DFT results

formula & symmetry & functional & remark & mixing energy relative to Mg$_{6}$P$_{3}$As and Mg$_{6}$Sb$_{3}$As in the R$\bar{3}$m structure [meV per atom] \\
\hline
Mg$_{6}$SbP$_{2}$As & C2/m & SCAN & doubtful: it includes the strain energy of another functional's geometry & 9.402 \\